[DFT (PBEsol)] hydrogen-terminated Si0.5Ge0.5(100) (2×1 reconstruction, one hydrogen atom at each end of every dimer), band of the umbrella of CH3 bonded to C (3 modes per cell) at the reacting site after the step Si-H* + Hf(NEtMe)4 → Si-Hf(NEtMe)3* + HNEtMe, 1.2 nm² supercell (remark: not checked against measurements; one random arrangement of the alloy; the product may have lower forms): IIR per cell (E ⊥ surface) = 4.4 km/mol
[DFT (PBEsol)] hydroxylated α-cristobalite SiO2(101) (single silanols, 4.9 OH/nm²), band of the O-H stretch of OH bonded to Hf and In (mixed with the O-H stretch of OH bonded to Hf; one mode per cell) at the reacting site after the step Hf-O-H* + InMe3 → Hf-O-InMe2* + CH4 (earlier: HfCl4 binds at O-H and loses Cl as HCl, then H2O replaces the grafted group's Cl with OH, releasing HCl (three times)), 1.6 nm² supercell (remark: not checked against measurements; noisy force constants; the product may have lower forms): IIR per cell (E ⊥ surface) = 44 km/mol
[rev-vdW-DF2] InP(100)-(2×2), ending in P dimers with one H each, band of the bend of PH bonded to two In and P (the higher in wavenumber of 2 such; 4 modes per cell), 1.4 nm² supercell (remark: not checked against measurements): IIR per cell (E ⊥ surface) = 0.9 km/mol
[DFT (PBEsol)] Ge(100)-(2×1):H,SH (one of each per dimer, SH at the same end of every dimer in a row), band of the S-H stretch of SH bonded to Ge and Hf (one mode per cell) at the reacting site after the step S-H* + HfCl4 → S-HfCl3* + HCl, 1.3 nm² supercell (remark: not checked against measurements; the product may have lower forms; rough, from few k-points): infrared intensity per cell, sum of the two in-plane polarizations = 32 km/mol